Calculated properties

v2-sregTM gives Y2C3N6 [C2/m] a calculated energy gap of 2.45 eV.